Simulation summary

With GGA-PBEsol, we obtain for monoclinic Pd₂ScZn₂ (C2/m) a density of states within about 0.2 eV of the Fermi level of 0.408 states/eV per atom.
With MS1, we obtain for cubic AgPtScZn (F4̄3m) (fixed ScRhPtZn cell) a density of states within about 0.2 eV of the Fermi level of 0.422 states/eV per atom and a mean Fermi velocity of 7.229 10⁵ m/s.
Calculations on hexagonal LaNiSb (P6₃/mmc) with GGA-PBEsol yield a density of states within about 0.2 eV of the Fermi level of 0.506 states/eV per atom.
Calculations on rhombohedral ordered GaP₀.₅Sb₀.₅ (R3m) (-1.2% uniaxial deformation along [0001]) with r2SCAN+SOC yield a density of states within about 0.2 eV of the Fermi level of 0.017 states/eV per atom.